Simulation summary

* Si(110) surface capped with one H per outermost atom and then modified by adding HF at an areal density of 1.6 nm⁻², recoil ejection of F from the surface, momentum imparted along the outward normal to the topmost atom, F, held to the surface by 1 F-Si bond, 1.25 nm² surface cell at 0 K: PBEsol on r2SCAN geometries (remark: the same calculation in r2SCAN missed its lab check on differences between elements' cohesive energies) energy to remove a neutral F atom to infinity without relaxation 6.90 eV